A neutral Cu vacancy (site 2 of 3) in AuCu6Sn5 (space group P-6m2) (36-atom cell) was studied in HSE06, where its density of states within about 0.4 eV of the Fermi energy equals 0.306 states/eV per atom.
Within r2SCAN+D3(BJ), P substituting for S (site 4 of 4) in VSn3S4Te4 (space group P3m1) (1 in 12) (remark: doubtful: the cells may differ in a second way, such as a distortion that only some of them made, so their differences needn't come from the stated change) is found to have a density of states within about 0.4 eV of the Fermi energy of 0.459 states/eV per atom, a spin polarization ratio near the Fermi energy of 24.56 %, a total spin moment per cell of 3.746 Bohr magnetons and a maximum spin magnetic moment on a single atom of 1.703 Bohr magnetons.
A 2D sheet of Ag2HfCl6 (space group P-31m) (1 monolayer) was studied in r2SCAN+rVV10, where its E_vac − E_CBM equals 4.1 eV.
Within MS1, neutral antisite sulfur on the tellurium sublattice (site 1 of 2) in Cd4STe3 (space group P-4m2) (periodic cell with 32 atoms) is found to have a computed largest energy gap near the Fermi level of 0.804 eV and a computed E_LUMO − E_HOMO of 0.804 eV.